Simulation summary

post-reactive complex in the gas-phase abstraction reaction of CrO2Cl2 with SiCl3 to give CrO2Cl and SiCl4, S = 1/2 by PW6B95-D3(BJ)//ωB97X-D3(BJ) (remark: not checked against measurements) => H − H(separated reactants) at 298 K -227.1 kJ/mol
reactant complex of the gas-phase protolysis MoO2(acac)2 + H2O2 → MoO2(acac)(OOH) + Hacac, singlet; Hacac: acetylacetone (enol), acac: acetylacetonate by r2SCAN-D4//ωB97X-D3(BJ) (remark: not checked against measurements) => H − H(separated reactants) at 298 K -45.1 kJ/mol